Simulation summary

clean p(2×2)-reconstructed Si(100) surface with asymmetric dimers, band of the C-C stretch of CH3 bonded to C (one mode per cell) at the reacting site after the step Hf(NEtMe)4 → Hf(NEtMe)3* + NEtMe*, A<sub>cell</sub> = 1.2 nm² by PBEsol (remark: the product may have lower forms) => harmonic frequency 1036 cm⁻¹
polar orthorhombic HfO<sub>2</sub> [#29], complex of a substitutional Ta impurity at the Hf site and a substitutional C impurity at the O site, charge -1, at a 4-fold site of O, C1 symmetry, local vibrational mode: the only one, mainly a stretch of Ta-C by RPBE at r2SCAN's lattice (remark: its lab check passed, but had no case like this) => harmonic vibrational frequency 934 cm⁻¹